First-principles data

DFT-PBEsol predicts that Zn2HfSc(110) surface (P4/mmm) (9.2 Å film) has a surface energy of 1.6 J/m2.
EAM (force field) predicts that Cu6Ag(100) surface (Immm) (5.3 Å film) has a surface energy of 1.4 J/m2.
HISS+SOC predicts that the (010) surface of W2Ga2Al7 (C2/m) (4.1 Å film) (remark: doubtful: it includes the strain energy of another functional's geometry) has a surface energy of 1.6 J/m2.
hybrid DFT (HSE06) predicts that the (11-20) surface of SrCaNCl (R3m) (3.7 Å film) has a surface energy of 0.6 J/m2.